Simulation summary

* CdGeTe3 (space group R3m): r2SCAN+D4 cell volume per atom 27.7 Å3/atom
* TiTaRu4GaGe (space group P4/mmm), temperature: 300: Boltzmann equation in PET-MAD, on a structure that the potential relaxed and DFT didn't fractional contribution of the wave-like channel to κ_ph at T = 300 K from the BTE using a machine-learning potential (MLP) 0.96 %, Γ_4ph/Γ_total of heat-carrying modes (300 K, BTE, ML potential) 10.3 %, Λ_50 at 300 K (phonon BTE, MLIP) 25.6 nm, BTE-calculated a-axis lattice thermal conductivity κ_L at T = 300 K using a machine learning potential (MLP) 18.55 W/(m K), BTE-calculated LTC along the b axis at 300 K using a machine-learning force field (MLFF) 18.55 W/(m K), κ_L along c at 300 K (MLIP-BTE) 16.48 W/(m K)
* Y2S3 (space group C2/m), (10-1) surface plane: r2SCAN specific surface energy 0.45 J m-2
* 2H-BaNiO3, temperature: 600, bands: hse06, carriers: electrons, doping: 19: strained cells' levels (r2SCAN, without spin-orbit coupling) CBM deformation potential E_def 1.4 eV
* ordered Hg0.25Zn0.75 (space group Pm-3m): r2SCAN, from the Fermi surface mean free-carrier plasma frequency ω_pl 11.08 eV
* beta-Sr2SiO4 (space group P21/c): r2SCAN, quasi-harmonic to first order r²SCAN orientation-averaged coefficient of linear thermal expansion at 300 K 10.9 ppm/°C, r2SCAN Grüneisen parameter γ at 300 K 1.31, (∂P/∂T)_V at 300 K (r2SCAN) 2.90 MPa/K, linear thermal expansion coefficient along the a axis at 300 K (r2SCAN) 5.0 ppm/°C, axial thermal expansivity along b at T = 300 K from r²SCAN 10.2 ppm/°C, c-axis CTE at 300 K (r2SCAN) 16.0 ppm/°C
* monoclinic Li2TiO3: r2SCAN+U, harmonic minimum Γ-point optical phonon frequency using r2SCAN with a Hubbard U correction (imaginary modes negative) 91 cm⁻¹, highest zone-centre mode frequency from r²SCAN+U, neglecting LO–TO splitting 737 cm⁻¹, min ω_ph(q) over cell-doubling q (r2SCAN+U, < 0 if imaginary) 64 cm⁻¹, wavenumber of the largest imaginary mode at the r²SCAN+U level (written as negative, 0 if absent) 0 cm⁻¹, maximum phonon frequency (r2SCAN+U) 775 cm⁻¹, average phonon frequency (r2SCAN+U) 387 cm⁻¹
* Ca10Sc2N7 (space group P-3m1): PBEsol bulk modulus B_0 47 GPa
* Ca3LaSb3 (space group P2_13): HSEsol, of the electrons alone, at long wavelengths double refraction 0.000, real part of the refractive index 3.437
* LuNi7O12 (space group Im-3): r2SCAN magnetic moment per atom 0.35 μ_B/atom
* TlNbO2F2 (space group Cc): r2SCAN electronic contribution to the dielectric constant from r2SCAN 3.79
* MgSi(BO3)2 (space group R-3): r2SCAN+U shear modulus G 119 GPa, modulus of elasticity 293 GPa
* Ag3Sn3Ge2As6 (space group I-43m): HSEsol cell volume per atom 23.6 Å3/atom
* Al8C5S2 (space group P-3m1): r2SCAN with the gap of HSE06, with independent particles imaginary part of the film's refractive index at 532 nm 0.00, film RI at 532 nm 2.54
* Sn3WO6 (space group C2/c): Meep, on r2SCAN with the gap of HSE06 extinction ratio of the wire-grid polarizer at 193 nm 38.2 dB, TM transmittance of the wire grid at 193 nm 28 %
* FeSi-type CoGe: r2SCAN density 9.05 g/cm^3, decomposition energy (negative if stable) 84 meV per atom, cohesive energy E_c 4.32 eV atom⁻¹, N(E_F) 0.25 per eV per atom; vs experiment: CoGe (Ni3Sn4 type, C2/m): density 8.24 g/cm³ (pycnometric)